{"formula": "BaPd2Au (11-20)", "sg": "#166", "case": "11.6 Å film", "xc": "DFT-PBEsol", "γ_surf [J m⁻²]": 1.0}
{"formula": "Ni3Ga2Al", "sg": "P4/mmm", "case": "(110) surface, 8.1 Å film", "xc": "hybrid DFT (HSE06)", "remark": "doubtful: it includes the strain energy of another functional's geometry", "γ_surf [J m⁻²]": 1.4}
{"formula": "ScZrRuAg (110)", "sg": "#99", "case": "9.0 Å film", "xc": "HSEsol+SOC", "remark": "doubtful: it includes the strain energy of another functional's geometry", "γ_surf [J m⁻²]": 1.6}
{"formula": "Sc5Ru4In (101)", "sg": "#123", "case": "6.3 Å film", "xc": "DFT (r2SCAN)", "γ_surf [J m⁻²]": 2.0}
{"formula": "V8Cr (101)", "sg": "#139", "case": "11.1 Å film", "xc": "HISS", "remark": "doubtful: it includes the strain energy of another functional's geometry", "γ_surf [J m⁻²]": 2.7}
{"formula": "MoCr", "sg": "Fd-3m", "case": "(311) surface, 5.4 Å film", "xc": "DFT-PBEsol", "γ_surf [J m⁻²]": 3.6}
{"formula": "Pt2Pd8Sn (001)", "sg": "#12", "case": "11.9 Å film", "xc": "MACE-MPA-0 (machine-learned potential)", "γ_surf [J m⁻²]": 1.8}
{"formula": "TiTa5 (010)", "sg": "#11", "case": "9.2 Å film", "xc": "PET-MAD-S 1.6 (machine-learned potential)", "γ_surf [J m⁻²]": 2.4}
{"formula": "Mg2Cd2ZnS5 (010)", "sg": "#8", "case": "8.0 Å film", "xc": "PBEsol+D3", "remark": "doubtful: it includes the strain energy of another functional's geometry", "γ_surf [J m⁻²]": 0.7}
{"formula": "LiSbS (010)", "sg": "#11", "case": "6.5 Å film", "xc": "PET-MAD-S 1.6 (machine-learned potential)", "remark": "doubtful: the cells may differ in a second way, such as a distortion that only some of them made, so their differences needn't come from the stated change", "γ_surf [J m⁻²]": 0.5}
{"formula": "NaMn3O6 (010)", "sg": "#12", "case": "4.2 Å film", "xc": "MACE-MPA-0 (machine-learned potential)", "γ_surf [J m⁻²]": 1.2}
{"formula": "Zr2Ti3Ge4 (010)", "sg": "#14", "case": "6.9 Å film", "xc": "r2SCAN+D3(BJ)-ATM", "remark": "doubtful: it includes the strain energy of another functional's geometry", "γ_surf [J m⁻²]": 2.4}